α-Al2O3 (R-3c), interstitial N, charge 0, spin 1/2, about C1 symmetry, nucleus: Al with 5 O at 1.83 to 2.08 Å and 1 N at 1.92 Å, 1.92 Å from the atom with the most spin by HSE06 → quadrupole coupling eQVzz/h of ²⁷Al -9.29 MHz, field-gradient asymmetry η 0.55, net spin on the atom (in its Voronoi cell) -0.002 electrons, net s spin on the atom (in its PAW sphere) -0.002 electrons, net p spin on the atom (in its PAW sphere) -0.003 electrons
wurtzite AlN (P63mc), C on N's site next to a vacancy of N, charge +1, spin 1/2, about Cs symmetry, nucleus: Al with 3 N at 1.83 to 1.85 Å, with the most spin, mean of 2 alike by r2SCAN on HSE06 geometries → quadrupole coupling eQVzz/h of ²⁷Al 21.8 MHz, net spin on the atom (in its Voronoi cell) 0.195 electrons